{"formula": "rhombohedral InAsTe3", "sg": "R3m", "xc": "vdW-DF-cx", "E_exf per unit area [meV/Å²]": 26.0}
{"formula": "CdI2-type RhTe2", "xc": "r²SCAN+rVV10", "E_exf per unit area [meV/Å²]": 44.7, "exfoliation energy without dispersion correction [meV/Å²]": 25.23}